Relaxed structures from a DFT study of Co at the coincidence interface of Ir(111) with TiN(001)

They can include metastable forms and reference structures, such as a clean host or a free molecule. Learned potentials proposed many of the starting structures, and made any amorphous part.

A slab (CoIr96N44Ti44, net moment 2.6 μB), relaxed in r2SCAN with the first 38 atoms held:
185
Lattice="-2.7187 9.4178 0 -10.8748 0 0 0 0 32.82" pbc="T T F"
N -5.937 3.401 12.62
N -4.242 0.839 12.66
N -7.629 5.966 12.664
N -11.836 6.86 12.755
N -9.361 8.602 12.848
N -13.565 9.404 12.761
Ti -6.284 1.342 12.916
N -8.371 1.734 12.872
Ti -3.92 2.897 12.92
Ti -7.946 3.894 12.921
N -10.057 4.355 12.94
N -3.48 5.051 12.913
Ti -5.589 5.459 12.915
N -5.197 7.61 12.901
Ti -2.211 0.412 13.002
Ti -10.405 1.964 12.961
N -1.811 2.458 12.957
Ti -12.258 4.905 12.988
Ti -9.641 6.406 12.987
Ti -3.129 7.415 12.988
Ti -7.311 8.134 12.992
Ti -11.398 8.884 12.959
Ir -7.953 2.192 15.015
Ir -2.466 2.212 15.036
Ir -3.888 4.589 14.987
Ir -5.247 6.966 15.037
Ir -9.377 4.56 15.053
Ir -9.305 9.245 15.056
Ir -5.199 2.216 15.267
Ir -6.604 4.586 15.267
Ir -10.712 6.916 15.329
Ir -7.972 6.931 15.275
Ir -6.56 9.273 15.293
Ir -3.856 9.263 15.343
Ir -10.679 2.202 15.418
Ir -12.03 4.558 15.425
Ir -2.5 6.92 15.391
Ir -12.048 9.262 15.391
Co -6.104 1.404 4.736
N -2.085 0.409 6.529
N -6.314 1.256 6.546
N -10.505 2.135 6.55
N -3.78 3.004 6.545
N -8.048 3.859 6.529
N -5.547 5.546 6.508
N -9.763 6.407 6.525
N -3.077 7.257 6.543
N -7.268 8.095 6.523
N -11.501 8.969 6.538
Ti -4.11 0.809 6.607
Ti -5.926 3.496 6.601
N -12.224 4.693 6.562
Ti -8.476 1.726 6.666
Ti -1.699 2.584 6.712
Ti -10.129 4.293 6.713
Ti -3.421 5.114 6.704
Ti -7.661 5.977 6.659
Ti -11.873 6.835 6.693
Ti -5.177 7.652 6.687
Ti -9.393 8.472 6.653
Ti -2.727 9.385 6.689
N -4.188 0.835 8.599
Ti -6.29 1.273 8.603
Ti -3.832 2.957 8.642
N -5.925 3.413 8.583
N -7.652 5.979 8.615
Ti -7.28 8.137 8.642
N -9.382 8.543 8.639
Ti -2.093 0.415 8.671
N -8.403 1.699 8.651
Ti -10.506 2.125 8.708
N -1.721 2.556 8.706
Ti -8.023 3.827 8.652
N -10.13 4.269 8.697
Ti -1.354 4.691 8.719
N -3.444 5.12 8.686
Ti -5.539 5.542 8.656
Ti -9.757 6.413 8.674
N -11.859 6.836 8.654
Ti -3.082 7.271 8.693
N -5.181 7.689 8.666
Ti -11.478 8.984 8.67
N -13.587 9.402 8.652
Ti -4.189 0.826 10.71
N -6.308 1.267 10.747
Ti -8.39 1.71 10.732
Ti -5.922 3.413 10.678
Ti -7.656 5.993 10.713
Ti -11.842 6.852 10.747
Ti -9.366 8.56 10.721
N -2.102 0.4 10.814
N -10.5 2.134 10.846
Ti -1.728 2.544 10.842
N -3.815 2.978 10.776
N -8.036 3.84 10.772
Ti -10.122 4.283 10.811
Ti -3.45 5.108 10.779
N -5.543 5.546 10.772
N -9.745 6.421 10.803
N -3.092 7.26 10.823
Ti -5.196 7.665 10.751
N -7.281 8.114 10.783
N -11.47 8.981 10.799
Ti -2.727 9.395 10.75
N -12.222 4.69 10.862
Ir -6.645 1.391 17.389
Ir -8.015 3.748 17.401
Ir -5.255 3.78 17.437
Ir -3.898 1.443 17.46
Ir -1.195 1.411 17.539
Ir -2.564 3.76 17.489
Ir -9.366 6.104 17.483
Ir -6.614 6.12 17.452
Ir -3.927 6.13 17.463
Ir -10.705 8.485 17.534
Ir -7.993 8.465 17.47
Ir -5.26 8.494 17.497
Ir -9.338 1.423 17.555
Ir -10.691 3.767 17.575
Ir -12.055 6.107 17.588
Ir -2.541 8.459 17.58
Ir -10.701 0.629 19.729
Ir -7.97 0.632 19.715
Ir -5.268 0.632 19.658
Ir -2.563 0.631 19.71
Ir -9.326 2.985 19.738
Ir -6.625 2.979 19.653
Ir -3.922 2.985 19.694
Ir -1.199 2.981 19.717
Ir -10.687 5.336 19.75
Ir -7.978 5.331 19.666
Ir -5.274 5.333 19.681
Ir -2.568 5.332 19.715
Ir -12.051 7.69 19.743
Ir -9.333 7.691 19.702
Ir -6.628 7.694 19.676
Ir -3.927 7.686 19.716
Ir -10.705 2.204 21.94
Ir -7.976 2.201 21.933
Ir -5.271 2.201 21.923
Ir -2.553 2.198 21.925
Ir -6.623 4.548 21.927
Ir -12.066 4.556 21.942
Ir -9.335 4.554 21.94
Ir -3.915 4.553 21.927
Ir -10.697 6.909 21.948
Ir -7.982 6.9 21.931
Ir -5.274 6.906 21.921
Ir -2.548 6.903 21.937
Ir -12.06 9.267 21.941
Ir -9.336 9.261 21.927
Ir -6.632 9.264 21.922
Ir -3.908 9.259 21.93
Ir -9.343 1.413 24.144
Ir -6.624 1.41 24.139
Ir -3.914 1.411 24.134
Ir -1.194 1.413 24.134
Ir -10.704 3.767 24.143
Ir -7.982 3.765 24.147
Ir -5.27 3.763 24.143
Ir -2.555 3.766 24.14
Ir -12.066 6.122 24.147
Ir -9.341 6.12 24.15
Ir -6.627 6.117 24.136
Ir -3.914 6.12 24.139
Ir -10.7 8.478 24.145
Ir -7.986 8.473 24.136
Ir -5.274 8.474 24.134
Ir -2.551 8.477 24.135
Ir -10.709 0.627 26.307
Ir -7.986 0.627 26.315
Ir -5.269 0.62 26.312
Ir -2.552 0.627 26.306
Ir -9.347 2.981 26.315
Ir -6.628 2.976 26.318
Ir -3.912 2.977 26.31
Ir -1.193 2.981 26.309
Ir -10.707 5.336 26.312
Ir -7.986 5.334 26.317
Ir -5.27 5.331 26.311
Ir -2.552 5.338 26.311
Ir -12.068 7.691 26.309
Ir -9.344 7.691 26.316
Ir -6.629 7.684 26.309
Ir -3.913 7.693 26.306

A slab (CoIr96N44Ti44, net moment 2.6 μB), relaxed in r2SCAN with the first 38 atoms held:
185
Lattice="-2.7187 9.4178 0 -10.8748 0 0 0 0 32.82" pbc="T T F"
N -5.937 3.401 12.62
N -4.242 0.839 12.66
N -7.629 5.966 12.664
N -11.836 6.86 12.755
N -9.361 8.602 12.848
N -13.565 9.404 12.761
Ti -6.284 1.342 12.916
N -8.371 1.734 12.872
Ti -3.92 2.897 12.92
Ti -7.946 3.894 12.921
N -10.057 4.355 12.94
N -3.48 5.051 12.913
Ti -5.589 5.459 12.915
N -5.197 7.61 12.901
Ti -2.211 0.412 13.002
Ti -10.405 1.964 12.961
N -1.811 2.458 12.957
Ti -12.258 4.905 12.988
Ti -9.641 6.406 12.987
Ti -3.129 7.415 12.988
Ti -7.311 8.134 12.992
Ti -11.398 8.884 12.959
Ir -7.953 2.192 15.015
Ir -2.466 2.212 15.036
Ir -3.888 4.589 14.987
Ir -5.247 6.966 15.037
Ir -9.377 4.56 15.053
Ir -9.305 9.245 15.056
Ir -5.199 2.216 15.267
Ir -6.604 4.586 15.267
Ir -10.712 6.916 15.329
Ir -7.972 6.931 15.275
Ir -6.56 9.273 15.293
Ir -3.856 9.263 15.343
Ir -10.679 2.202 15.418
Ir -12.03 4.558 15.425
Ir -2.5 6.92 15.391
Ir -12.048 9.262 15.391
Co -10.355 2.279 4.777
N -2.099 0.406 6.542
N -6.297 1.264 6.501
N -3.815 2.987 6.516
N -8.009 3.861 6.539
N -5.551 5.55 6.517
N -9.761 6.402 6.522
N -3.084 7.262 6.536
N -7.278 8.114 6.512
N -11.478 8.957 6.544
Ti -8.337 1.655 6.644
N -10.512 2.119 6.597
Ti -5.907 3.437 6.644
N -1.364 4.711 6.57
Ti -4.2 0.823 6.652
Ti -1.783 2.584 6.679
Ti -10.145 4.349 6.66
Ti -3.436 5.146 6.704
Ti -7.642 5.971 6.655
Ti -11.861 6.837 6.696
Ti -5.191 7.685 6.688
Ti -9.39 8.519 6.676
Ti -2.717 9.331 6.668
N -4.195 0.839 8.611
Ti -6.298 1.271 8.639
N -8.397 1.694 8.647
N -5.923 3.413 8.593
Ti -8.05 3.821 8.638
N -7.651 5.976 8.614
Ti -7.278 8.122 8.65
N -9.382 8.541 8.648
N -13.586 9.4 8.645
Ti -2.087 0.421 8.665
Ti -10.502 2.135 8.665
N -1.722 2.553 8.695
Ti -3.814 2.975 8.655
N -10.132 4.272 8.681
Ti -12.222 4.675 8.71
N -3.448 5.124 8.686
Ti -5.548 5.554 8.656
Ti -9.747 6.401 8.671
N -11.856 6.836 8.653
Ti -3.09 7.266 8.693
N -5.184 7.694 8.668
Ti -11.487 8.994 8.677
Ti -4.192 0.824 10.708
Ti -8.386 1.711 10.735
Ti -5.921 3.412 10.677
Ti -7.658 5.993 10.713
Ti -11.842 6.85 10.747
Ti -9.369 8.56 10.72
Ti -2.725 9.394 10.75
N -2.1 0.4 10.814
N -6.309 1.268 10.756
N -10.502 2.133 10.836
Ti -1.73 2.542 10.844
N -3.814 2.977 10.777
N -8.036 3.839 10.768
Ti -10.126 4.279 10.816
Ti -3.448 5.109 10.777
N -5.543 5.548 10.773
N -9.747 6.415 10.803
N -3.091 7.264 10.823
Ti -5.194 7.668 10.753
N -7.282 8.115 10.786
N -11.469 8.979 10.8
N -12.221 4.69 10.859
Ir -6.645 1.391 17.389
Ir -8.014 3.749 17.402
Ir -5.254 3.78 17.437
Ir -3.897 1.443 17.459
Ir -1.194 1.411 17.539
Ir -2.563 3.76 17.489
Ir -9.366 6.104 17.483
Ir -6.613 6.12 17.452
Ir -3.926 6.13 17.463
Ir -10.704 8.485 17.534
Ir -7.993 8.466 17.47
Ir -5.26 8.494 17.497
Ir -9.338 1.423 17.555
Ir -10.691 3.767 17.575
Ir -12.055 6.107 17.589
Ir -2.541 8.459 17.58
Ir -10.7 0.63 19.729
Ir -7.969 0.632 19.714
Ir -5.267 0.633 19.658
Ir -2.562 0.631 19.71
Ir -9.325 2.985 19.738
Ir -6.625 2.979 19.653
Ir -3.922 2.985 19.694
Ir -1.198 2.981 19.717
Ir -10.686 5.337 19.75
Ir -7.977 5.331 19.666
Ir -5.274 5.334 19.681
Ir -2.568 5.332 19.715
Ir -12.051 7.69 19.743
Ir -9.332 7.692 19.702
Ir -6.627 7.694 19.676
Ir -3.926 7.686 19.716
Ir -10.704 2.205 21.94
Ir -7.975 2.201 21.933
Ir -5.27 2.202 21.923
Ir -2.552 2.199 21.925
Ir -6.622 4.549 21.927
Ir -12.065 4.556 21.942
Ir -9.334 4.554 21.94
Ir -3.914 4.553 21.927
Ir -10.696 6.909 21.948
Ir -7.981 6.901 21.931
Ir -5.274 6.906 21.921
Ir -2.547 6.904 21.937
Ir -12.059 9.268 21.941
Ir -9.335 9.261 21.927
Ir -6.631 9.264 21.922
Ir -3.908 9.259 21.93
Ir -9.342 1.414 24.144
Ir -6.623 1.411 24.139
Ir -3.913 1.411 24.134
Ir -1.193 1.413 24.134
Ir -10.703 3.768 24.143
Ir -7.981 3.766 24.147
Ir -5.269 3.764 24.143
Ir -2.554 3.767 24.14
Ir -12.065 6.123 24.147
Ir -9.34 6.12 24.15
Ir -6.626 6.117 24.136
Ir -3.913 6.121 24.139
Ir -10.699 8.478 24.145
Ir -7.985 8.474 24.136
Ir -5.273 8.474 24.134
Ir -2.55 8.477 24.135
Ir -10.708 0.628 26.307
Ir -7.985 0.628 26.315
Ir -5.268 0.621 26.312
Ir -2.551 0.627 26.306
Ir -9.345 2.982 26.315
Ir -6.627 2.977 26.318
Ir -3.911 2.978 26.31
Ir -1.192 2.981 26.309
Ir -10.706 5.336 26.313
Ir -7.985 5.334 26.317
Ir -5.269 5.332 26.311
Ir -2.55 5.338 26.311
Ir -12.067 7.692 26.309
Ir -9.343 7.691 26.316
Ir -6.628 7.685 26.309
Ir -3.912 7.693 26.306
